First-principles data

With r²SCAN, we obtain for the (10-10) face of wurtzite silicon carbide (d$_{slab}$ = 10.7 Å, hydrogen termination) a calculated smallest direct gap of 3.484 eV. In the lab, bulk SiC (cubic, F-43m) shows a smallest direct gap of 6.0 eV (300 K).

Calculations on the (1 1 1) face of antifluorite potassium sulfide (film 17.0 angstroms in thickness) with HSE06@PBE yield a calculated smallest direct gap of 3.080 eV.

Calculations on the (0 1 0) face of ordered Al$_{0.75}$In$_{0.25}$N [Cm] (film 4.8 angstroms in thickness) with GGA-PBEsol yield a calculated smallest direct gap of 1.165 eV.

Calculations on Ga3PAs2 [Imm2] with GGA-PBE yield a calculated smallest direct gap of 0.588 eV.

Calculations on ordered Sc$_{0.8}$In$_{0.2}$N [C2/m] with GGA-PBEsol yield a calculated smallest direct gap of 1.312 eV.

With HSE06@PBE, we obtain for an isolated sheet of 3R-molybdenum diselenide (4-layer-thick film) a calculated smallest direct gap of 1.954 eV. When bulk MoSe2 (P63/mmc) is measured, the smallest direct gap is 1.57 eV (300 K, A exciton transition energy, exciton binding not added).

Calculations on the (10-10) face of wurtzite aluminum phosphide [P6$_3$mc] (film 16.7 angstroms in thickness) with HSE06@PBE yield a calculated smallest direct gap of 2.711 eV. In experiments on bulk AlP (F-43m), the smallest direct gap is 3.6 eV (298 K, at zone centre).

Calculations on rutile SnO2 [P42/mnm] with HSE06@PBE yield a calculated smallest direct gap of 2.385 eV. When it is measured, the band gap is 3.6 eV (tetragonal).